Task: estimate the PBEsol result for TaW (No. 35).
Answer: electron-phonon coupling constant λ 0.400 and electron mean free path at 300 K 9.820 nm

Q: What does PBEsol give for VMoN (No. 74)?
A: The electron-phonon coupling constant λ is 0.419 and the electron mean free path at 300 K is 4.765 nm.

Q: What does r²SCAN give for Mo?
A: The electron-phonon coupling constant λ is 0.420 and the electron mean free path at 300 K is 13.23 nm.
Experiment gives it an electron–phonon coupling constant of 0.41 (bcc, by McMillan's formula, from McMillan equation with mu* = 0.13).

Task: estimate the r²SCAN result for La2CuSi3 (No. 187) (remark: doubtful).
Answer: electron-phonon coupling constant λ 0.476